First-principles data

formula	space group	system	method	remark	result
gas-phase dissociative electron attachment e⁻ + BMe2(OMe) → BMe2 + OCH3⁻	-	-	B2GP-PLYP-D3(BJ)//ωB97X-D3(BJ)	not checked against measurements	thermochemical reaction threshold ΔE(0 K) 4.31 eV
electron-impact cracking of SiFClBr2 gas to SiFBr2⁺ + Cl + 2e⁻	-	-	r²SCAN-D4//ωB97X-D3(BJ)	not checked against measurements	thermochemical reaction threshold ΔE(0 K) 12.59 eV
gas-phase reaction Al(EtCp)I2 → AlHI2 + cyclo[C(CHCH3)CHCHCHCH]	-	-	rev-vdW-DF2//PBE0-D3(BJ)	not checked against measurements	reaction enthalpy ΔrH at T = 298 K 165.0 kJ mol⁻¹
free-standing (001) slab of polar orthorhombic (Pca21) ZrO2 with 12 cation layers	-	polar axis c, 1×2 cell, with 1 × (O²⁻ added on the positive face and O²⁻ taken off on the negative face) per 53 Å² cell	LDA on r²SCAN+rVV10 geometries	not checked against measurements; rough, as the bare film leaves this phase	energy change relative to the bare film per pair of surface charges added (negative = favorable) 2.760 eV
gaseous Hf(NEtMe)2	-	name: bis(ethylmethylamido)hafnium	ωB97X-D3(BJ)	-	Hf–N distance (center to ligand) 2.038 Å; angle subtended at Hf by two N atoms 127 degrees
amorphous In-Ga-Zn oxide (In:Ga:Zn = 2:1:1)	-	In atom (bonded to 5 O at 2.05 to 2.27 Å), defect-free, quenched sample 1	HSE06 on r²SCAN geometries	such values missed their lab check, which had only other elements; a learned potential made the glass	¹¹⁵In NQCC (C_Q) -291 MHz
YRhIn	P-62m	r2SCAN structure	LAK + Boltzmann transport with a constant relaxation time	the same calculation in r2SCAN missed its lab check on Hall coefficients for a constant mean free path; so anisotropic that a polycrystal's value can lie far from the mean	weak-field ordinary Hall coefficient at 295 K with the magnetic field along the a axis -1.31 ×10⁻¹⁰ m³/C; ordinary Hall resistivity per unit field ρH/B at 295 K for weak B along c (negative for electron-like conduction) -8.39 ×10⁻¹⁰ m³/C; orientationally averaged weak-field ordinary Hall coefficient at 295 K -3.67 ×10⁻¹⁰ m³/C
atomic H adsorbed on Ni-terminated δ-Ni2Si(100) (axes b < a < c) precovered with 1.9 (EtCp) per nm²	-	1.57 nm² cell	optB88-vdW//rev-vdW-DF2	the same calculation in rev-vdW-DF2 missed its lab check on clean surfaces	energy of formation from H2(g) -0.22 eV
TiAl	P4/mmm	B migration by the interstitial mechanism, in the slowest direction, within the (001) plane	r²SCAN + harmonic transition-state theory	not checked against measurements; run without spin, though r2SCAN would give the crystal moments	log₁₀[D(100 °C)/(m² s⁻¹)] -35.6; log₁₀[D(400 °C)/(m² s⁻¹)] -22.2; log₁₀[D(800 °C)/(m² s⁻¹)] -15.9; activation energy for diffusion from the Arrhenius slope at 400 °C 2.24 eV; log₁₀ of the diffusivity prefactor in m²/s at 400 °C -5.4
gas-phase reaction WF6 + Si(OH)2(OSiH3)2 → W(OSi(OH)(OSiH3)2)F5 + HF	-	second reactant: a molecular model of a geminal silanol; surface modeled: silica	transition-state theory with Eckart tunneling on ωB97M-V//ωB97X-D3(BJ)	not checked against measurements	log10 of the per-collision reaction probability at 100 °C in the high-pressure limit -13.8; log10 of the per-collision reaction probability at 200 °C in the high-pressure limit -12.3; log10 of the per-collision reaction probability at 300 °C in the high-pressure limit -11.3; log10 of the per-collision reaction probability at 400 °C in the high-pressure limit -10.6
a 3-atom Ir cluster on bare rutile TiO2(110)	-	lowest form found, unreacted with the surface	r²SCAN+rVV10	this method missed its lab check; depends on the slab's thickness	average adatom–adatom binding energy per atom of the cluster, isolated-adatom reference (positive = attractive) 1.78 eV; detachment energy of one atom to an isolated adatom 2.71 eV; excess energy per atom relative to the bulk metal 3.13 eV; binding energy per atom relative to free atoms (positive = bound) 4.45 eV
bare C54-TiSi2(001)	-	tricarbonyl(trimethylenemethane)ruthenium adsorbed on a full inhibitor layer of butanal (bound by butanal → C4H7O* + H*; 3.8 per nm²), less one molecule per cell,, 1.57 nm² cell	r²SCAN+rVV10	not checked against measurements; the inhibitors move aside, over an unknown barrier; the slab has a lower form	ΔE_ads for the molecularly adsorbed state (negative = stable) -0.68 eV
reaction Mo((CH3)3CN)2(C2H4)Cl* → Mo((CH3)3CN)2Cl* + C2H4* on Mo(110)	-	-	RPBE//rev-vdW-DF2	-	activation energy from the adsorbed reactant 0.10 eV
monoclinic hafnium oxide	-	substitutional In impurity at the Hf site adjacent to a vacancy on the O sublattice (In_{Hf}–V_{O}), on the O site with 3 Hf neighbours at a mean 2.08 Å, net spin 0 μB at charge +1 and 1 μB at charge 0	HISS	one charge is never the lowest (negative U); such values missed their lab check	emission linewidth at 0 K for electron capture by the +1 charge state 0.51 eV
the reaction SiI4* → SiI3* + I* on Si-terminated TaSi2(10-12)	-	-	harmonic transition-state theory on RPBE//rev-vdW-DF2	it probably has a faster way to split; the reactant is unbound in this method, so this means little	log10 k_fwd (s⁻¹) at 200 °C 11.7; log10 k_fwd (s⁻¹) at 300 °C 11.9; log10 k_fwd (s⁻¹) at 400 °C 12.0
atomic Cl on Rh(111)	-	-	detailed balance with unit sticking on optB88-vdW//rev-vdW-DF2	the same calculation in rev-vdW-DF2 missed its lab check on binding energies	lg(k_des/s⁻¹) at T = 200 °C -22.5; lg(k_des/s⁻¹) at T = 300 °C -16.1; lg(k_des/s⁻¹) at T = 400 °C -11.6